Ti3CN2 in I4/mmm was studied in r2SCAN, where its net magnetization equals 0.00 μB per atom.
monoclinic MnReO<sub>5</sub> in #14 was studied in r2SCAN, where its net magnetization equals 0.00 μB per atom.
Within r2SCAN, orthorhombic Pd<sub>3</sub>Cu<sub>21</sub>Ag<sub>2</sub>Au<sub>10</sub> in #47 is found to have a net magnetization of 0.00 μB per atom.
Within r²SCAN+rVV10, trigonal Tm<sub>4</sub>Y<sub>3</sub>P<sub>3</sub>S<sub>6</sub> in #157 (remark: 4f moments left out) is found to have a net magnetization of 0.00 μB per atom.
orthorhombic dibarium titanate in #62 was studied in HSE06, where its net magnetization equals 0.00 μB per atom.
monoclinic LiPr<sub>2</sub>SbO<sub>6</sub> in #14 was studied in r2SCAN (remark: 4f moments left out), where its net magnetization equals 0.00 μB per atom.
Within r²SCAN+rVV10, tetragonal LaBiS in #129 is found to have a net magnetization of 0.00 μB per atom.
Within r2SCAN, trigonal Ba<sub>8</sub>RuTa<sub>15</sub>O<sub>48</sub> in #149 (remark: the magnetic order is undecided) is found to have a net magnetization of 0.04 μB per atom.
Within r2SCAN, trigonal MnCo<sub>6</sub>Al<sub>5</sub> in #164 (remark: the magnetic order is undecided) is found to have a net magnetization of 0.00 μB per atom.
Ca15Sn16RuO48 in R3 was studied in B3LYP, where its net magnetization equals 0.05 μB per atom.
orthorhombic Cs<sub>4</sub>MgGa<sub>2</sub>As<sub>4</sub> in #23 was studied in HSE06+D3, where its net magnetization equals 0.00 μB per atom.
trigonal Na<sub>5</sub>InC<sub>12</sub>(BH<sub>4</sub>)<sub>2</sub> in #156 was studied in r²SCAN+rVV10, where its net magnetization equals 0.00 μB per atom.